Computed values

CuBSe0.219S1.781 (space group I-42d), randomly mixed alloy by r²SCAN => mean atomic volume 14.3 Å³ per atom
Mn3VTe8 (space group R-3m) by r²SCAN+rVV10 => mean atomic volume 26.9 Å³ per atom